Calculations on MgCdZn2O4 [Cm] with PBE+D3+U (remark: doubtful) yield a harmonic mean of the directional hole effective masses of 0.748 m₀.
With PBE+D3, we obtain for ordered Ga0.375Al0.625Sb0.25As0.75 [Cm] a harmonic mean of the directional hole effective masses of 0.155 m₀.
With PBEsol, we obtain for ordered In0.5GaAl0.5O3 [R3] (remark: doubtful) a harmonic mean of the directional hole effective masses of 1.447 m₀.
With PBE, we obtain for Ca12N4As3P [Pm] a harmonic mean of the directional hole effective masses of 0.298 m₀ and an E_mix (ref. Ca3NAs and Ca3NP, both Pnma) of 1.920 meV atom⁻¹.
With mBJ, we obtain for SnGeSi4O12 [C2] a harmonic mean of the directional hole effective masses of 4.275 m₀.
With PBEsol, we obtain for InGaBAl3P6 [Cm] a harmonic mean of the directional hole effective masses of 0.321 m₀, an arithmetic mean of the Voigt and Reuss shear moduli of 47.37 GPa, a polycrystalline Young's modulus (Hill) of 120.5 GPa, a maximum phonon frequency at Γ (simulation cell) of 665.0 cm^-1 and an E_mix (ref. InGa2Al3P6 and InB2Al3P6, both Cm) of 27.38 meV atom⁻¹.
With revPBE, we obtain for Al3As2P [Cmc21] a harmonic mean of the directional hole effective masses of 0.335 m₀, an arithmetic mean of the Voigt and Reuss shear moduli of 40.65 GPa, a polycrystalline Young's modulus (Hill) of 102.0 GPa, a maximum phonon frequency at Γ (simulation cell) of 404.8 cm^-1 and an E_mix (ref. AlP and AlAs, both P63mc) of 2.827 meV atom⁻¹.
Calculations on a sheet of Bi3SbTe6 [Pm] (1 layer) with rev-vdW-DF2 (remark: doubtful) yield a harmonic mean of the directional hole effective masses of 0.449 m₀.
Calculations on ordered Mg0.5Zn0.5Sn0.5Ge0.5O3 [R3] with PBE+D3(BJ) yield a harmonic mean of the directional hole effective masses of 2.271 m₀.
Calculations on La2SSe2 [P-6m2] with PBEsol yield a harmonic mean of the directional hole effective masses of 0.353 m₀.
With rev-vdW-DF2, we obtain for a 2D sheet of ordered HfSnS1.5Se2.5 [Cm] (2 layers) a harmonic mean of the directional hole effective masses of 0.345 m₀.
With PBE, we obtain for AgCuCl2 [P3m1] a harmonic mean of the directional hole effective masses of 0.837 m₀, an arithmetic mean of the Voigt and Reuss shear moduli of 5.93 GPa, a polycrystalline Young's modulus (Hill) of 16.87 GPa, a C11 of 40.09 GPa and a C12 of 28.74 GPa.
With PBEsol, we obtain for LiAgCl2 [Pmmn] a harmonic mean of the directional hole effective masses of 0.962 m₀, an arithmetic mean of the Voigt and Reuss shear moduli of 12.66 GPa, a polycrystalline Young's modulus (Hill) of 34.60 GPa, a maximum phonon frequency at Γ (simulation cell) of 261.7 cm^-1, a Poisson's ratio (Hill) of 0.366 and a longitudinal wave velocity of the polycrystalline aggregate of 3.801 km s⁻¹.
Calculations on CaMgC2N4 [C2/m] with PBEsol yield a harmonic mean of the directional hole effective masses of 1.064 m₀, an arithmetic mean of the Voigt and Reuss shear moduli of 22.07 GPa and a polycrystalline Young's modulus (Hill) of 61.04 GPa.
With PBE, we obtain for ordered PbHf0.5Zr0.5S3 [Pmc21] a harmonic mean of the directional hole effective masses of 0.556 m₀.
With PBE, we obtain for CuGaPCl [R3m] a harmonic mean of the directional hole effective masses of 0.356 m₀, an arithmetic mean of the Voigt and Reuss shear moduli of 28.25 GPa, a polycrystalline Young's modulus (Hill) of 72.23 GPa, a C11 of 110.0 GPa and a C12 of 36.33 GPa.
Calculations on ordered Zn0.125Cd0.875S0.5Se0.375Te0.125 [Pm] with PBE yield a harmonic mean of the directional hole effective masses of 0.219 m₀ and an E_mix (ref. Cd8S4Se3Te and Zn8S4Se3Te, both Pm) of -3.514 meV atom⁻¹.
Calculations on HgGaAlTe4 [C2] with LDA yield a harmonic mean of the directional hole effective masses of 0.196 m₀.
Calculations on SnPbSi3Ge5 [P1] with PBEsol (remark: doubtful: the gap is so narrow that the bands may be inverted) yield a harmonic mean of the directional hole effective masses of 0.057 m₀.
With PBE+D3(BJ), we obtain for a 2D sheet of InSe [R3m] (2 layers) a harmonic mean of the directional hole effective masses of 2.336 m₀.
With PBEsol, we obtain for GeSn5N8 [Pm] (remark: doubtful: the gap is so narrow that the bands may be inverted) a harmonic mean of the directional hole effective masses of 2.143 m₀.
Calculations on a 2D sheet of orthorhombic GeS (3 layers) with rVV10 (remark: doubtful) yield a harmonic mean of the directional hole effective masses of 2.114 m₀.
With PBEsol, we obtain for LaYAl2O6 [I-42m] a harmonic mean of the directional hole effective masses of 1.054 m₀.
With PBEsol, we obtain for HfZrGeSiO8 [I-4] (remark: doubtful) a harmonic mean of the directional hole effective masses of 1.499 m₀.
Calculations on a sheet of WSSe [P-3m1] (2 layers) with LDA yield a harmonic mean of the directional hole effective masses of 0.665 m₀.
Calculations on a 2D sheet of B2O3 [R-3c] (3 layers) with r²SCAN+rVV10 yield a harmonic mean of the directional hole effective masses of 1.230 m₀.
Calculations on ordered Sn0.25Ge0.5Si0.25O2 [C2] with PBE yield a harmonic mean of the directional hole effective masses of 3.685 m₀ and an E_mix (ref. Ge3SiO8 and Sn3SiO8, both C2) of -2.267 meV atom⁻¹.
With PBEsol, we obtain for MgZnSiGeO6 [R3] a harmonic mean of the directional hole effective masses of 2.620 m₀.
With rev-vdW-DF2, we obtain for a 2D sheet of ordered SnS0.5Se1.5 [Pm] (1 layer) a harmonic mean of the directional hole effective masses of 0.404 m₀.
Calculations on YGaAl2O6 [R32] with LDA (remark: doubtful) yield a harmonic mean of the directional hole effective masses of 1.691 m₀.
With r2SCAN, we obtain for a 2D sheet of TiPt2TeSSe4 (remark: doubtful: the gap is so narrow that the bands may be inverted) a harmonic mean of the directional hole effective masses of 0.138 m₀.
Calculations on CsReN2F2 [C2/c] with PBE (remark: doubtful) yield a harmonic mean of the directional hole effective masses of 0.728 m₀.